Simulation summary

Q: What does DFT (LDA) give for a neutral Ge interstitial in CaMgGe (space group P4/nmm) (48-atom cell)?
A: The calculated HOMO-LUMO gap is 0.000 eV.

Task: estimate the DFT-r2SCAN result for neutral interstitial O in MgNi4O8 (space group R-3m, #166) (26-atom supercell) (remark: doubtful: the moment doesn't fit the electron count, so bands are partly filled on this k-mesh).
Answer: calculated HOMO-LUMO gap 0.000 eV

Task: estimate the DFT-HSE06 result for a neutral Ga-on-As antisite defect (site 4 of 6) in In6GaPAs6 (space group Imm2, #44) (28-atom supercell).
Answer: calculated HOMO-LUMO gap 0.000 eV

Task: estimate the DFT-HSE06 result for NiSb7Te6 (space group Cm, #8) (long dopant–dopant distance).
Answer: calculated HOMO-LUMO gap 0.000 eV

Q: What does BEEF-vdW give for GaSb (space group P42/mnm)?
A: The calculated HOMO-LUMO gap is 0.000 eV.

Q: What does HSE12s give for an Au dopant on a Pb site (site 3 of 3) in Pb3Hf2SnO9 (space group P3m1, #156) (1 in every 9 substituted)?
A: The calculated HOMO-LUMO gap is 2.372 eV, the cell spin magnetic moment is 1 Bohr magnetons and the maximum site-projected spin moment is 0.442 Bohr magnetons.

Task: estimate the evGW0@r²SCAN result for a S dopant on a F site in Ag2H2OFI (space group P21, #4) (1 in every 4 substituted).
Answer: calculated HOMO-LUMO gap 1.450 eV

Q: What does GAM give for Al6C3N2 (space group R-3m, #166)?
A: The calculated HOMO-LUMO gap is 0.000 eV.